DFT results

Li4AlH3O2 (R-3m, no. 166); DFT-HSE06; calculated band gap E_g: 5.1 eV
AuHS (C2/m); r2SCAN+D4; ΔH_f: -0.1 eV/atom
ScBeSiAs (P4/nmm, no. 129); linear response in PBEsol; λ: 0.18
hafnium zirconium selenide Hf2ZrSe6 (P-31m, no. 162); DFT-r2SCAN (remark: without LO-TO splitting); highest-frequency Γ mode without LO–TO splitting: 231 cm⁻¹